Simulation summary

According to r2SCAN+rVV10, Fe2PdS4 (P2/c) has a calculated band gap of 0.00 eV.
At the HSE level, CoO(OH) (Pmn21) shows a calculated band gap of 3.40 eV.
At the HSE level, SnReCl6 (P-3) shows a calculated band gap of 2.43 eV.
According to r²SCAN, Nb3N2 (P63/mmc) has a calculated band gap of 0.00 eV.
At the HSE06+D3 level, Cu3SF (P31c) shows a calculated band gap of 1.57 eV.
At the r2SCAN+U+rVV10 level, Pb2TiO4 (Cmc21) (no spin) shows a calculated band gap of 2.47 eV.
According to G0W0 with spin-orbit coupling, ordered ZnSb0.5As0.5 (P212121) has a calculated band gap of 0.44 eV.
At the HSE level, RbLuSb2O7 (Imma) shows a calculated band gap of 3.39 eV.
According to r2SCAN+U, TiW2O6 (P21) has a calculated band gap of 0.05 eV.
At the GW (G0W0 from HSE06) level, Al(N3)3 (R-3m) (start: HSE06) shows a calculated band gap of 7.36 eV.
At the r²SCAN level, LiSm2YTe5 (Cmc21) (remark: 4f levels left out) shows a calculated band gap of 0.66 eV.
According to G0W0 with spin-orbit coupling, LiZnSb (F-43m) has a calculated band gap of 1.02 eV.